DFT results

According to r2SCAN+U+rVV10 shifted to the HSE06 gap, ZnMn3O10 (zinc manganese oxide) (P1) has a photon energy hν at the 1 per micron onset of direct absorption of 3.48 eV, a calculated energy difference ΔE (absorption onset minus band gap) of 0.08 eV and a η_max of an ideal 0.5 μm thick solar cell (direct transitions only) of 1.2 %. At the r2SCAN+rVV10 shifted to the HSE06 gap level, MnS4SiTl2 (P-1) shows a photon energy hν at the 1 per micron onset of direct absorption of 2.99 eV, a calculated energy difference ΔE (absorption onset minus band gap) of 0.11 eV, a photon energy hν at the 10 per micron onset of direct absorption of 3.35 eV, an optical absorption coefficient for vertical transitions at a wavelength of 589 nm of 0.00 per μm and a η_max of an ideal 0.5 μm thick solar cell (direct transitions only) of 4.8 %. According to r2SCAN shifted to the HSE06 gap, Rb4PuO5 (rubidium plutonium oxide) (I4/m) has a photon energy hν at the 1 per micron onset of direct absorption of 2.87 eV, a calculated energy difference ΔE (absorption onset minus band gap) of 0.01 eV, a photon energy hν at the 10 per micron onset of direct absorption of 2.87 eV, an optical absorption coefficient for vertical transitions at a wavelength of 589 nm of 0.00 per μm and a η_max of an ideal 0.5 μm thick solar cell (direct transitions only) of 2.7 %. According to r2SCAN shifted to the HSE06 gap, Ra2AmTaO6 (radium americium tantalum oxide) (R-3) has a photon energy hν at the 1 per micron onset of direct absorption of 3.20 eV, a calculated energy difference ΔE (absorption onset minus band gap) of 0.27 eV, a photon energy hν at the 10 per micron onset of direct absorption of 3.24 eV, an optical absorption coefficient for vertical transitions at a wavelength of 589 nm of 0.00 per μm and a η_max of an ideal 0.5 μm thick solar cell (direct transitions only) of 1.5 %. According to r2SCAN+U shifted to the HSE06 gap, Ce2O2IBr (P4mm) has a photon energy hν at the 1 per micron onset of direct absorption of 3.78 eV, a calculated energy difference ΔE (absorption onset minus band gap) of 0.44 eV, a photon energy hν at the 10 per micron onset of direct absorption of 6.26 eV, an optical absorption coefficient for vertical transitions at a wavelength of 589 nm of 0.00 per μm and a η_max of an ideal 0.5 μm thick solar cell (direct transitions only) of 0.4 %. According to r2SCAN+U shifted to the HSE06 gap, Y2CoFeO6 (yttrium cobalt iron oxide) (C2/m) has a photon energy hν at the 1 per micron onset of direct absorption of 3.58 eV, a calculated energy difference ΔE (absorption onset minus band gap) of 0.82 eV, a photon energy hν at the 10 per micron onset of direct absorption of 3.84 eV, an optical absorption coefficient for vertical transitions at a wavelength of 589 nm of 0.00 per μm and a η_max of an ideal 0.5 μm thick solar cell (direct transitions only) of 0.8 %.